Calculated properties

When a surface Mo atom (bonded to 10 Mo, and to I of the adsorbate; level with the adsorbate-free surface's top heavy atom; one of 6 alike) beside intact adsorbed HfI4 on clean (110) surface of molybdenum (surface coverage 0.89 nm⁻²) is calculated with r²SCAN ΔSCF on r²SCAN+rVV10 geometries (remark: its lab check passed, but had no case like this; partly dissociated, with a bond stretched by over 18%), the core-level Mo 3d5/2 binding energy (from the Fermi level, calibrated to one measured line) is 227.69 eV, the core-level Mo 3d5/2 binding-energy shift (relative to the substrate's own line) is -0.21 eV, the initial-state part of the Mo 3d5/2 shift (relative to the substrate's own line) is -0.09 eV and the final-state (screening) part of the Mo 3d5/2 shift (relative to the substrate's own line) is -0.12 eV.